ωB97M-V//r2SCAN+rVV10 run on Si(100)-(2×1):H,OH in which every dimer carries one OH and one H and every OH sits on the same side of the row, etch step (*Si)2(*SiH)Si(OH) + HF(g) → (*Si)2SiF(OH) + *SiH2 (HF breaking the Si-Si dimer bond), cell area 1.18 nm² (remark: not checked against measurements) finished: adsorption energy of the reactant in the initial state, negative when bound = -0.66 eV, reaction energy ΔE_r from the isolated reactants to the product = -1.58 eV
r2SCAN+rVV10 run on amorphous SiC:H with a hydrogen content of 42 at.% (simulation cell Si40C44H60), one Cl2 molecule, at rest in the deepest energy well of a single cell, centered 2.67 Å from the closest atom of the undisturbed matrix, with a closest contact of 2.07 Å between Cl and H (remark: the glass is a bond-switching model; for the intact gas, which may also react with the glass) finished: rigid-host harmonic ω_max of the guest = 400 cm^-1, 2nd highest harmonic normal-mode frequency of the gas species with the glass network fixed = 140 cm^-1, 3rd largest harmonic wavenumber of the guest species with the host immobilized = 130 cm^-1, 4th highest harmonic eigenfrequency of the guest with the glass immobilised = 90 cm^-1, 5th highest harmonic eigenfrequency of the guest with the glass immobilised = 80 cm^-1, 6th highest harmonic eigenfrequency of the guest with the glass immobilised = 80 cm^-1
transition-state theory with Eckart tunneling on PBE0-D3(BJ)//ωB97X-D3(BJ) run on gas-phase reaction Hf(MeCp)2(CH3)2 + cyclo[NHSiH2NHSiH2] → Hf(cyclo[NSiH2NHSiH2])(MeCp)(CH3)2 + MeCpH, second reactant: a molecular model of a silazane ring of two Si; surface modeled: silicon nitride; MeCpH: 1-methylcyclopentadiene (remark: not checked against measurements; a structure keeps a stray imaginary mode) finished: base-10 logarithm of the limiting high-pressure rate constant k_∞ in cm³ molecule⁻¹ s⁻¹ at 100 °C = -30.6, base-10 logarithm of the limiting high-pressure rate constant k_∞ in cm³ molecule⁻¹ s⁻¹ at 200 °C = -27.5, base-10 logarithm of the limiting high-pressure rate constant k_∞ in cm³ molecule⁻¹ s⁻¹ at 300 °C = -25.4, base-10 logarithm of the limiting high-pressure rate constant k_∞ in cm³ molecule⁻¹ s⁻¹ at 400 °C = -23.9
TASK on r2SCAN geometries run on P63mc phase of ZnO incorporating 2.6×10²¹ Ga atoms per cm³ in place of 6.25% of its Zn atoms, periodically repeated neutral dopants, lattice constants fixed at the undoped r2SCAN values, no SOC (remark: the same calculation in HSE06 missed its lab check) finished: E_F − E_V = 3.519 eV, shift of the absorption edge to higher energy = 1.688 eV, electron effective mass from the plasma frequency = 0.556 m₀, unscreened plasma frequency = 2.56 eV
r2SCAN+rVV10 run on BuNH2 adsorbed on Si0.5Ge0.5(100)-(2×1), with one H on each dimer atom, non-dissociative adsorption, θ = 0.82 nm⁻² (remark: not checked against measurements; one random arrangement of the alloy) finished: electronic adsorption energy ΔE_ads, exothermic negative = -0.41 eV
r2SCAN ΔSCF on r2SCAN+rVV10 geometries run on clean (10-10)-oriented AlN surface, S atom (in F3S; bonded to 3 F, and to N of the surface) of reacted SF6 (split into F3S (on N) and 3 × F (on Al)), areal coverage of 1.08 per square nanometer (remark: its lab check passed, but had no case like this; other products may be lower; less sure, as electrons probably drifted into a level that the hole pulls down; functionals disagree widely) finished: E_B(S 2p3/2) (adsorbate-free surface E_vac = 0, calibrated to one experimental line) = 176.67 eV
r2SCAN ΔSCF on r2SCAN+rVV10 geometries run on clean amorphous InGaZnO4, surface In atom (bonded to 4 O, and to I of the adsorbate; 1.1 Å below the adsorbate-free surface's top heavy atom) beside intact adsorbed SiH2I2, areal coverage of 0.86 per square nanometer (remark: its lab check passed, but had no case like this; one small patch, and a learned potential made the glass; at best metastable, as a reacted form is lower) finished: In 3d5/2 CLS relative to the substrate component = -0.38 eV, initial-state component of the In 3d5/2 binding energy shift with respect to the substrate line = -0.39 eV, In 3d5/2 core-level shift from the substrate line (final-state part only) = 0.01 eV
optB88-vdW//r2SCAN+rVV10 run on clean TiN (100) facet, reaction Ru(tmm)(CO)3 → Ru(tmm)(CO)2* + CO* (Ru(tmm)(CO)3 = tricarbonyl(trimethylenemethane)ruthenium) at a full inhibitor layer of HCOOH (bound by HCOOH → CHO2* + ½ H2; 5.6 per nm²), supercell area of 1.78 nm² (remark: not checked against measurements; a product has no bond to the surface, and might desorb) finished: reaction energy with the products still adsorbed, referenced to the separated reactants = 1.08 eV
transition-state theory on optB88-vdW//r2SCAN+rVV10 run on bare Ru(0001), reaction HfCl4 → HfCl3* + Cl* at a full inhibitor layer of methanethiol (bound by MeSH → CH3S* + ½ H2; 6.3 per nm²), less one molecule per cell,, 1.57 nm² cell, gas at 10 Pa (remark: not checked against measurements; an unconfirmed saddle; the inhibitors move aside, over an unknown barrier; with estimated vibrations) finished: Arrhenius activation energy E_a with the adsorbed state as initial state, T = 250 °C = 0.38 eV, log10 of the forward rate constant from the adsorbed state (s⁻¹) at 250 °C = 9.4, log k_b (base 10, backward reaction, s⁻¹) at 250 °C = 10.9, log₁₀ of the forward reaction rate per surface site (s⁻¹) at 250 °C, back reaction ignored = 4.1
RPBE//rev-vdW-DF2 run on the reaction CH3N(C)CHCH(O)N(CH)CH3* → CH3N(C)CH(O)CHN(C)CH3* + H* on Co(0001) finished: forward barrier E_a,fwd, referenced to the adsorbed reactant = 0.26 eV
r2SCAN on r2SCAN+rVV10 geometries run on α-quartz SiO2(0001) with 9.7 geminal silanols per nm², F atom (bonded to Si of the surface) of reacted F2 (split into FHO (with OH from the slab, with no bond to the surface) and F (on Si)), coverage 0.70 per nm² (remark: other products may be lower) finished: ground-state QTAIM charge of F = -0.84 e, Bader charge on F in the core-hole state, including the charge of the hole = -0.02 e, extra electrons in the adsorbate's Bader volumes with the core hole relative to the ground state (overestimate of charge transfer) = 0.17
PBEsol ΔSCF on r2SCAN+rVV10 geometries run on hydroxylated monoclinic HfO2(-111) surface (2.3 terminal OH/nm², 2.3 bridging OH/nm²), surface Hf atom (bonded to 6 O, and to O of the adsorbate; 1.6 Å below the adsorbate-free surface's top heavy atom) beside the adsorbed product of the step O-SiMe2(NMe2)* + H2O → O-SiMe2(OH)* + HNMe2 (earlier: SiMe2(NMe2)2 binds at O-H and loses NMe2 as HNMe2), areal coverage of 0.76 per square nanometer (remark: its lab check passed, but had no case like this; the product may have lower forms; less sure for a transition metal in a compound) finished: Hf 4f7/2 CLS relative to the substrate component = 0.23 eV
B3LYP-D4/C-PCM with no outer waters run on aqueous species Ge(C6H5O7)(OH)2(H2O)⁻, octahedral, singlet, ligand bound by 1 alcohol O and 2 carboxyl O, protonated at carboxyl O; ligand, in any protonation state: citrate finished: largest harmonic vibrational wave number ν̃ = 3799 cm^-1
DD-r2SCAN run on Si2N2O in Cmc21, Cu on Si's site, in its lowest form at each charge (remark: the supercell may bias an open shell's anisotropy; not checked against measurements) finished: dΔE_f/dε for (001) in-plane biaxial strain (positive in tension), q = -2, ε_F = 0 at the VBM = -244 meV/%, slope of defect formation energy vs. tensile strain, uniaxial stress along [100], charge -2, Fermi level at the valence band edge = -124 meV/%
PBE0-D3(BJ)/SMD//B3LYP-D4 run on the aqueous cleavage of the Si-N bond of Si(NHSiH3)3-NH2 (a cluster model of silicon nitride) by water (helped by H2PO4⁻), 3 further explicit waters, etchant at 1 mol/L, associative path (remark: this method missed its lab check; the change with temperature is unreliable; ωB97M-V's Si-N barriers are far below those from measured etch rates) finished: common logarithm of the transition-state theory (TST) rate per bond per second in 1 molar etchant at 80 °C = 5.3, common logarithm of the transition-state theory (TST) rate per bond per second in 1 molar etchant at 160 °C = 4.8
RPBE on r2SCAN+rVV10 geometries run on one Li atom on free-standing monolayer 1T-PtSe2 with two Se vacancies, one in each face and as close as they can be (remark: the same calculation in r2SCAN+rVV10 missed its lab check) finished: binding energy at the most stable site, relative to the free atom (positive = bound) = 2.58 eV, relative energy of the deepest site (zero: adatom on pristine sheet) = -0.87 eV
DD-PBE0 on HSE06 geometries run on zinc(II) oxide, Ru(Zn), charge +3, spin 1/2, about Cs symmetry, nucleus: Ru with 5 O at 1.77 to 2.08 Å, part of the defect and with the most spin finished: Voronoi spin population of the atom = 0.712 electrons
rev-vdW-DF2 run on tungsten (110) substrate carrying an adsorbed layer of atomic nitrogen, A = 1.14 nm² finished: work function at a coverage of 8.8 per nm² = 5.58 eV, Bader net charge per adsorbed species (mean) at 8.8/nm² = -1.27 e, work function at a coverage of 10.5 per nm² = 5.71 eV, Bader net charge per adsorbed species (mean) at 10.5/nm² = -1.27 e, work function at a coverage of 12.3 per nm² = 5.86 eV, Bader net charge per adsorbed species (mean) at 12.3/nm² = -1.30 e
DD-PBE0 on HSE06 geometries run on ordered Hf0.5Zr0.5O2 in Pc, Cu(Hf), polar orthorhombic phase, Hf and Zr in alternate (001) planes, charge 0, spin 3/2, about C1 symmetry, nucleus: Zr with 7 O at 2.03 to 2.29 Å, 3.62 Å from the atom with the most spin (remark: hardly checked against measurements for such a metal; a lower, rearranged state exists; the isotropic part lacks core polarization) finished: b(⁹¹Zr) (axial hf coupling, A∥ = a + 2b) = -0.85 MHz
RPBE//rev-vdW-DF2 run on the reaction Mo(C6H6)2(g) + 4 SiHCl3(g) → MoSi2(s) + 2 C6H6(g) + 2 SiCl4(g) + 4 HCl(g) (remark: this method missed its lab check, putting depositions too far uphill) finished: E_elec(products) − E_elec(reactants) = -0.19 eV, free energy of reaction, ΔG_r, at 200 °C and a partial pressure of 1 bar for each gas = -1.99 eV, free energy of reaction, ΔG_r, at 300 °C and a partial pressure of 1 bar for each gas = -2.35 eV, free energy of reaction, ΔG_r, at 400 °C and a partial pressure of 1 bar for each gas = -2.71 eV
PBE0-D3(BJ)//ωB97X-D3(BJ) run on gaseous Os(OH)3, name: trihydroxoosmium (remark: not checked against measurements) finished: ionization energy without geometry relaxation = 8.07 eV, adiabatic ionization potential = 7.78 eV, EA (vertical) = 0.93 eV
LAK on r2SCAN geometries run on amorphous 1:2:1 indium-gallium-zinc oxide, H atom (neighbours Zn at 1.70 Å (which has 4 O); nearest O at 2.33 and 2.47 Å) with the most spin in its sphere at interstitial H (charge 0; as H on metal; nearest metals Zn at 1.7 Å, Ga at 2.5 Å, Ga at 2.8 Å, Ga at 2.9 Å and In at 2.9 Å) (remark: a learned potential made the glass; this form is never the stable one in HSE06) finished: N_s↑ − N_s↓ in the atom's PAW sphere = 0.262 electrons
LAK ΔSCF on r2SCAN geometries run on amorphous In-Ga-Zn oxide (In:Ga:Zn = 1:1:2), O atom (of those within 4 Å) whose 1s level changes most at an O vacancy (charge +2) (remark: not checked against measurements; a learned potential made the glass; some sites aren't minima in HSE06; most sites include a lasting rearrangement of the glass) finished: 1σ scatter in ΔE_B(O 1s) over 19 sites = 0.55 eV
DFT (PBEsol) run on C40 HfSn2, crystal structure from r2SCAN finished: ballistic conductance per unit area across the (0001) plane = 0.416 ×10¹⁵ S/m², ballistic conductance per unit area across the (10-10) plane = 0.483 ×10¹⁵ S/m², ballistic conductance per unit area across the (11-20) plane = 0.486 ×10¹⁵ S/m², ballistic conductance per unit area across the (10-11) plane = 0.466 ×10¹⁵ S/m²
r2SCAN meta-GGA run on Mg and Zr co-doped wurtzite Al0.75Sc0.25N (8.33% and 8.33% of cation sites, respectively), 0 GPa, Al28Sc12Zr4Mg4N48 quasirandom supercell, single configuration (remark: the same calculation in r2SCAN+rVV10 missed its lab check) finished: ordinary component of the high-frequency dielectric tensor, E ⊥ c = 5.10, ε_∞,∥ = 5.37
r2SCAN meta-GGA run on Cl on O's site in amorphous In-Ga oxide (In:Ga = 1:5), at an O site originally bonded to Ga at 1.91 Å, Ga at 2.06 Å, Ga at 2.07 Å, In at 2.33 Å, Fermi level at the conduction band minimum, against ½Cl2 and ½O2 (remark: a learned potential made the glass; not checked against measurements; one site in one model; in a larger cell the conduction band may take its electrons; includes a lasting rearrangement of the glass) finished: energy of formation for charge state -1 = 3.82 eV
ωB97M-V/SMD//B3LYP-D4 run on Si-O bond breaking by HF2⁻(aq) in SiO2 modeled as a Si(OSiH3)(OH)2-OSiH3 cluster, plus 3 explicit H2O, etchant conc. 1 M, proceeding associatively (remark: this method missed its lab check; the change with temperature is unreliable) finished: free energy of activation ΔG_act (80 °C, max. rise from reactants or any prior minimum) = 58.6 kJ/mol, common logarithm of the transition-state theory (TST) rate per bond per second in 1 molar etchant at 80 °C = 4.2
rev-vdW-DF2 run on AlEt3 adsorbed on bare Ni(111), coverage 1.20 per nm², reacted: split into AlC4H10 (on Ni) and C2H5 (on Ni), 1 Al-C bond opened (remark: the same calculation in r2SCAN+rVV10 missed its lab check; counts from the monomer, though the vapour can be largely dimers; other products may be lower) finished: adsorption energy with surface reaction, referenced to the gas-phase molecule (exothermic negative) = -2.13 eV
r2SCAN-D4//ωB97X-D3(BJ) run on BI + Br channel of gas-phase BBrI dissociation (remark: not checked against measurements) finished: bond dissociation energy D_0 = 3.36 eV
r2SCAN+rVV10//rev-vdW-DF2 run on NO* → N* + O* on O-precovered Ir(111) (9.7 O atoms/nm²), A = 1.03 nm² (remark: the same calculation in rev-vdW-DF2 missed its lab check on clean surfaces' barriers; the barrier may be too high, as the path starts above the reactants' lowest state; the layer rearranges into a higher form than its reference, and a lower one may exist; the search may have missed a lower arrangement of the layer) finished: transition-state destabilization relative to the clean surface, both energies referenced to the gas (positive = less stable) = 1.77 eV
r2SCAN+rVV10 run on polar orthorhombic (Pca21) HfO2 with Mg on 3.12% of the cation sites and compensating vacancies on 1.56% of the O sites, stress-free, one quasi-random Hf31MgO63 cell finished: density ρ = 10.293 g/cm^3, effective frequency of the polar lattice vibrations = 309 cm^-1
DLPNO-CCSD(T)/CBS//B3LYP-D4 plus ωB97M-V/SMD solvation with no outer waters run on C3H3NS binding to [Zn(H2O)6]²⁺ in water (giving [Zn(C3H3NS)(H2O)5]²⁺ + H2O), ligand, in any protonation state: thiazole (remark: the same calculation in ωB97M-V/SMD missed its lab check; the method's mean absolute error on like measurements is 9.5 log units) finished: log K for binding at 25 °C = 0.8